DFT results

At the DFT-r2SCAN level, Ca2PdAu3Zn4 (space group P-4m2) shows a mean Bader basin volume V_Bader of Ca of 14.2 Å³, a mean Bader basin volume V_Bader of Pd of 21.1 Å³, a mean Bader basin volume V_Bader of Au of 27.2 Å³ and a mean Bader basin volume V_Bader of Zn of 15.6 Å³.

At the DFT-r2SCAN level, TaZnGaAl (space group I-4m2) shows a mean Bader basin volume V_Bader of Ta of 19.6 Å³, a mean Bader basin volume V_Bader of Zn of 14.5 Å³, a mean Bader basin volume V_Bader of Ga of 16.5 Å³ and a mean Bader basin volume V_Bader of Al of 10.9 Å³.

At the r2SCAN+rVV10 level, C18H12F4 (space group P-1) shows a mean Bader basin volume V_Bader of C of 10.3 Å³, a mean Bader basin volume V_Bader of H of 6.7 Å³ and a mean Bader basin volume V_Bader of F of 15.8 Å³.

According to DFT-r2SCAN, Sr2Au3GaSn4 (space group P-4m2) has a mean Bader basin volume V_Bader of Sr of 20.4 Å³, a mean Bader basin volume V_Bader of Au of 29.0 Å³, a mean Bader basin volume V_Bader of Ga of 21.3 Å³ and a mean Bader basin volume V_Bader of Sn of 25.5 Å³.

At the DFT-r2SCAN level, Mg2HgF6 (space group P-31m) shows a mean Bader basin volume V_Bader of Mg of 4.4 Å³, a mean Bader basin volume V_Bader of Hg of 18.2 Å³ and a mean Bader basin volume V_Bader of F of 14.5 Å³.

According to DFT-r2SCAN, MgGa2 (space group Pbam) has a mean Bader basin volume V_Bader of Mg of 6.8 Å³ and a mean Bader basin volume V_Bader of Ga of 24.3 Å³.

According to r2SCAN+rVV10, hexagonal LaBr3 has a mean Bader basin volume V_Bader of La of 20.7 Å³ and a mean Bader basin volume V_Bader of Br of 33.1 Å³.

According to DFT-r2SCAN, RaAmO3 (space group R-3c) has a mean Bader basin volume V_Bader of Ra of 27.1 Å³, a mean Bader basin volume V_Bader of Am of 15.4 Å³ and a mean Bader basin volume V_Bader of O of 14.6 Å³.